DFT results

According to transition-state theory on r2SCAN+rVV10, the reaction Hf(MeCp)2Me2 → C14H19Hf* + H* (by C-H scission; Hf(MeCp)2Me2 = dimethylbis(methylcyclopentadienyl)hafnium) on pristine Ru(0001) (1.57 nm² cell, gas at 10 Pa) (remark: this method missed its lab check on sticking probabilities; a higher saddle may lie on the way; a lower path may exist; the adsorbed molecule has a nearly broken bond; with estimated vibrations) has an Arrhenius activation energy referenced to the adsorbed state at 250 °C of 0.18 eV, a log10 of the pre-exponential factor for the reaction from the adsorbed state in s⁻¹ at 250 °C of 12.6 and a log10 k_fwd (k_fwd in s⁻¹, adsorbed reactant) at 250 °C of 10.8. At the r2SCAN+rVV10 level, the reaction [C3H3N2]H* + Hf(NMe2)4 → [C3H3N2]Hf(NMe2)3* + HNMe2 (Hf(NMe2)4 = tetrakis(dimethylamido)hafnium) at a full inhibitor layer of imidazole (bound by imidazole + OH* → C3H3N2* + H2O; 3.3 per nm²), less one molecule per cell, on a-HfO2 with a surface OH coverage of 6.7 per nm² (1.19 nm² cell) (remark: not checked against measurements; an unconfirmed saddle; one patch of a glass that a learned potential made; other bonds change too) shows an energy of the transition state with respect to the separated reactants of -1.20 eV and an energy barrier with respect to the adsorbed state of 0.07 eV. At the transition-state theory on r2SCAN+rVV10 level, the reaction [C4H9S]* + SiH2(NEt2)2 → NEt2* + [C4H9S]SiH2(NEt2) (SiH2(NEt2)2 = bis(diethylamino)silane) at a full inhibitor layer of butanethiol (bound by BuSH → C4H9S* + ½ H2; 6.1 per nm²) on pristine W(110) (1.48 nm² cell, gas at 10 Pa) (remark: not checked against measurements; from a constrained structure, not a true saddle; the final products' energy is unknown; with estimated vibrations) shows a log10(r_net / s⁻¹) per site at 150 °C, competing reactions neglected of -108.8, a log10(r_net / s⁻¹) per site at 250 °C, competing reactions neglected of -88.6 and a log10(r_net / s⁻¹) per site at 350 °C, competing reactions neglected of -74.9. According to transition-state theory on optB88-vdW//r2SCAN+rVV10, the reaction MoCl5 → MoCl4* + Cl* at a full inhibitor layer of aniline (bound by aniline → C6H6N* + ½ H2; 3.9 per nm²) on bare Cu(100) (1.01 nm² cell, gas at 10 Pa) (remark: not checked against measurements; from a constrained structure, not a true saddle; the adsorbed precursor is ionized, so this holds only at about one per cell; the inhibitors move aside, over an unknown barrier; the top may be a constrained point on the way into the layer; with estimated vibrations) has an Arrhenius activation energy referenced to the adsorbed state at 400 °C of 1.56 eV, a log10 k_fwd (k_fwd in s⁻¹, adsorbed reactant) at 400 °C of 1.2 and a base-10 logarithm of the per-site forward rate in s⁻¹ at 400 °C, assuming no reverse reaction of -3.3.